DFT results

When an O atom (bonded to 2 Si at 1.62 Å with an angle of 128°; 4.3 Å into the amorphous SiO2 from the electrode's outer plane) in a stack of TiN(001)/a-HfO2/a-SiO2/TiN(001) with 1.7 nm⁻² of excess O is calculated with PBEsol ΔSCF on r2SCAN geometries (remark: atoms' shifts narrowly missed their lab check; one small model of the interface; the shift's zero is unsure by a few tenths of an eV; includes this model's interface dipole), the core-level O 1s binding-energy shift (relative to the mean line 3 to 5.5 Å from the metal in the amorphous HfO2) is 1.12 eV, the initial-state part of the O 1s shift (relative to the mean line 3 to 5.5 Å from the metal in the amorphous HfO2) is -0.25 eV and the final-state (screening) part of the O 1s shift (relative to the mean line 3 to 5.5 Å from the metal in the amorphous HfO2) is 1.37 eV.